DFT results

When double perovskite Cs2LiGdCl6 is calculated with r²SCAN+rVV10, the site moments (Gd) is 6.94 μB.
When TiNb12Al3 (space group Pmmm) is calculated with DFT (r2SCAN), the resistivity times mean free path along worst axis is 13.8 ×10⁻¹⁶ Ω m².